Calculated properties

compound & system & method & remark & result \\
\hline
amorphous In-Ga-Zn-O (In:Ga:Zn = 4:2:3) & O atom (of a hydroxyl; neighbours Zn at 2.02 Å (which has 3 O), Zn at 2.06 Å (5 O), In at 2.29 Å (5 O); H at 0.978 Å; 0.98 Å from the defect) at interstitial H (charge -1; as a hydroxyl; nearest metals Zn at 2.3 Å, Zn at 2.3 Å, Zn at 2.5 Å, In at 2.7 Å and In at 3.1 Å) & DFT (r2SCAN) & such values missed their lab check; a learned potential made the glass; it may ionize in a larger cell; metals trap two of the electrons, and in HSE06 such forms are almost never as stable as charge +1 & quadrupole coupling C_Q of ¹⁷O -5.03 MHz; field-gradient asymmetry η 0.26 \\
Ti-doped polar orthorhombic ZrO2 (Pca2₁) with Ti on 18.8% of cation sites & no applied stress, one quasirandom Zr26Ti6O64 supercell, single-domain homogeneous reversal, Pbcm-mediated, O crossing from one side of the cation planes to the other & r²SCAN+rVV10 & not checked against measurements & switching barrier 91.1 meV per formula unit; energy of the reversed state relative to the start, with the dopants left in place -1.2 meV per formula unit; spontaneous polarization (half the charge switched along c) 73.0 μC/cm² \\